| compound | case | functional | remark | result |
|---|---|---|---|---|
| the reaction Ru(acac)2(CO)2* + O* → Ru(acac)2(CO)* + CO2* on Ru(10-11) | acac: acetylacetonate | RPBE//rev-vdW-DF2 | the barrier may be far too high, as the path may not begin at the reactant's lowest pose; only an estimate, as no saddle converged | activation barrier with respect to the separately adsorbed reactants 1.55 eV |
| reaction of adsorbed acac with adsorbed O to give adsorbed CH3C(O)CHC(CH2)O and OH on Ir(100) | acac: acetylacetonate | optB88-vdW//rev-vdW-DF2 | the same calculation in rev-vdW-DF2 missed its lab check | activation barrier with respect to the separately adsorbed reactants 0.86 eV |
| reaction NiCp(NO)* + H* → Ni(NO)* + CpH* on Al-terminated NiAl(100) | - | RPBE//rev-vdW-DF2 | an adsorbate's ring lies on the surface, and has nearly left its metal; only an estimate, as no saddle converged | activation barrier with respect to the separately adsorbed reactants 1.75 eV |
| the reaction ZrCp2Cl2* + AlI3* → ZrCp2Cl* + AlClI3* on Al-terminated D023-ZrAl3(110) | - | rev-vdW-DF2 | this method missed its lab check; a lower minimum lies just before the saddle; only an estimate, as no saddle converged; further bonds break past the saddle; the top lies below the separated reactants or products | activation barrier with respect to the separately adsorbed reactants 0.46 eV |
| MoF6* + B* → MoF5* + BF* on Mo(321) (16.2 B/nm² precoverage) | 1.11 nm² cell | r2SCAN+rVV10//rev-vdW-DF2 | the same calculation in rev-vdW-DF2 missed its lab check on clean surfaces' barriers; the search may have missed a lower arrangement of the layer | activation barrier with respect to the separately adsorbed reactants 1.30 eV |
| surface reaction CHCHCHCHCCHCH* + O* ⟶ CHCHCCHCHCHC* + OH* on the Rh(100) slab | - | r2SCAN+rVV10//rev-vdW-DF2 | the same calculation in rev-vdW-DF2 missed its lab check | activation barrier with respect to the separately adsorbed reactants 0.94 eV |
| Si3H8* + I* → SiH3SiH2SiH2* + HI* on Si-terminated tetragonal MoSi2(112) at a precoverage of 5.6 I/nm² | 1.24 nm² cell | RPBE//rev-vdW-DF2 | the surface itself rearranges; the layer rearranges into a higher form than its reference, and a lower one may exist; the barrier may be far too high, as the path may not begin at the reactant's lowest pose; the search may have missed a lower arrangement of the layer | activation barrier with respect to the separately adsorbed reactants 1.89 eV; reverse activation energy relative to the separately adsorbed products 1.12 eV |
| elementary step *WF6 + *Si(CH3)3 → *WF5 + *SiF(CH3)3 on the W(110) surface | - | rev-vdW-DF2 | this method missed its lab check; an adsorbed state has a lower form, perhaps behind a barrier; the path may rise further; a lower path, on which other bonds change too, may exist; only an estimate, as no saddle converged; further bonds break past the saddle | activation barrier with respect to the separately adsorbed reactants 0.65 eV |